{"compound": "Mg9GaSn2", "space_group": "P4/mmm", "method": "DFT-r2SCAN", "E_form [eV/atom]": -0.12}
{"compound": "Sr4NiRuO8", "space_group": "Cmmm", "method": "r2SCAN+U", "magnitude of e²qQ/h at the Ru site [MHz]": 4.23, "highest nuclear quadrupole resonance frequency of ruthenium [MHz]": 1.24}
{"compound": "C9H9NO5S", "space_group": "P-1", "method": "r2SCAN+rVV10 shifted to the HSE06 gap", "n (λ = 589 nm, E at 28° to a)": 1.56, "n (λ = 589 nm, E at 32° to c)": 1.94, "real part of the refractive index at 589 nm with the electric field 41° off the b axis": 2.10}
{"compound": "BaNiIr2", "space_group": "R3m", "method": "DFT-r2SCAN", "mean Bader basin volume V_Bader of Ba [Å³]": 27.9, "mean Bader basin volume V_Bader of Ni [Å³]": 15.3, "mean Bader basin volume V_Bader of Ir [Å³]": 23.6}
{"compound": "tellurium dioxide (TeO2)", "space_group": "Fdd2", "method": "DFT-r2SCAN", "electron effective mass me* along the b direction [m_e]": 0.61, "a-axis electron effective mass [m_e]": 0.70, "effective mass of electrons along the crystallographic c axis [m_e]": 0.83}
{"compound": "Sc2V4Ga3C3", "space_group": "C2/c", "method": "DFT-r2SCAN", "density of electronic states at εF [per eV per atom]": 0.55}
{"compound": "Ca3Pt2Zn4", "space_group": "C2/m", "method": "DFT-r2SCAN", "absorption cross section per particle volume (C_abs/V) for a small sphere immersed in water, 400 to 700 nm [μm²/μm³]": 25, "absorption cross section per particle volume (C_abs/V) for a small sphere immersed in water, 700 to 1350 nm [μm²/μm³]": 6.1}
{"compound": "Li2NbS3", "space_group": "P-1", "method": "DFT-r2SCAN", "hole mass 16° off [11−1] [m_e]": 1.4, "hole mass 6° off [101] [m_e]": 2.1, "hole mass 13° off [1−1−1] [m_e]": 7.1}